DFT-PBEsol predicts that the (100) surface of Pt2GeSi in Pmma (9.8 Å film) has a density of states N(E) averaged over approximately E_F ± 0.2 eV of 0.188 states/eV per atom.

vdW-DF2 predicts that the VTiCN(11-20) surface in R3m (5.8-Å-thick slab) has a density of states N(E) averaged over approximately E_F ± 0.2 eV of 0.595 states/eV per atom.

DFT-PBEsol predicts that TiIn in P-6m2 has a density of states N(E) averaged over approximately E_F ± 0.2 eV of 1.309 states/eV per atom, an average Fermi velocity of 2.645 10⁵ m/s, a spin polarization P close to the Fermi level of -29.28 % and a maximum local spin moment of 0.314 Bohr magnetons.

DFT (r2SCAN) predicts that ordered TiS1.5Se0.5 in Cm (remark: doubtful) has a density of states N(E) averaged over approximately E_F ± 0.2 eV of 0.180 states/eV per atom.

DFT-PBE predicts that MnFe2Ni3 in P2/m has a density of states N(E) averaged over approximately E_F ± 0.2 eV of 0.894 states/eV per atom, a spin polarization P close to the Fermi level of 8.90 % and a maximum local spin moment of 2.511 Bohr magnetons.

DFT-PBE predicts that the TaWO4(100) surface in Cmmm (14.0-Å-thick slab) has a density of states N(E) averaged over approximately E_F ± 0.2 eV of 0.464 states/eV per atom.

DFT-PBEsol predicts that CoPdNi in P3m1 has a density of states N(E) averaged over approximately E_F ± 0.2 eV of 1.210 states/eV per atom, an average Fermi velocity of 3.052 10⁵ m/s, a spin polarization P close to the Fermi level of -71.56 %, a shear modulus (VRH average) of 95.62 GPa, a Hill-averaged Young's modulus of 249.9 GPa and a single-crystal elastic constant C11 of 368.4 GPa.

PBE+D3(BJ) gives the (101) surface of CuO in P42/mmc (7.6 Å film) a density of states N(E) averaged over approximately E_F ± 0.2 eV of 0.679 states/eV per atom.